Simulation summary

* tetragonal HfTi2In [P4/mmm, tetragonal]: HSE06 hybrid DFT computed band gap 0.0 eV
* cubic RbBaSb [F-43m, cubic]: DFT (PBEsol) (remark: doubtful) mean electronic relative permittivity 6.270, long-wavelength refractive index (mean over directions) 2.504
* Sc2RuPd [P4/mmm]: rev-vdW-DF2 density of states within about 0.2 eV of the Fermi level 0.317 states/eV per atom, mean Fermi velocity 4.901 10⁵ m/s
* triclinic CdB2ZrS3O3 [P1, triclinic]: HISS bulk modulus 36 GPa
* Nb5Ru [P4/mmm], +0.8% uniaxial strain along [100]: HSE06 hybrid DFT computed band gap 0.0 eV
* rhombohedral CaHgBr2 [R-3m, rhombohedral]: DFT (PBEsol) elastic constant C13 3.66 GPa, elastic constant C33 9.01 GPa, elastic constant C44 2.15 GPa, Poisson's ratio (Hill average) 0.269, longitudinal speed of sound in a polycrystal 1.731 km/s, transverse speed of sound in a polycrystal 0.973 km/s
* tetragonal AuCu2Zn [I-4m2, tetragonal]: PET-OMat-S (machine-learned potential) bulk modulus 125 GPa
* tetragonal InGa2P2As [I-4m2, tetragonal], ε_biax = +2.4% in the (001) plane: DFT-LDA computed band gap 0.3 eV
* tetragonal LaPt3Ga4 [P4/mmm, tetragonal]: N12 volume 19 Å³/atom
* orthorhombic Cd2STe [Pmn21, orthorhombic], at 2 gigapascals: PET-OMAD-S (machine-learned potential) lowest optical phonon at the zone centre (negative if imaginary) 25.67 cm⁻¹
* tetragonal MgZrZn6 [P4/mmm, tetragonal]: DFT (PBEsol) computed band gap 0.0 eV
* tetragonal NbAuAl [I4mm, tetragonal]: HISS (remark: doubtful: it includes the strain energy of another functional's geometry) energy relative to the P63/mmc structure -22.38 meV/atom